Computed values

Crystal & Theory & Remark & Theoretical energy gap [eV] & E_HO − E_VBM(bulk) [eV] & Lowest unoccupied state relative to the bulk CB minimum [eV] \\
\hline
the Σ41 (540)[001] symmetric tilt grain boundary in diamond-cubic Si & HSE06 & from thin grains and few k-points, so it can be tenths of an eV off; may depend on the cell's size & 0.97 & 0.14 & -0.03 \\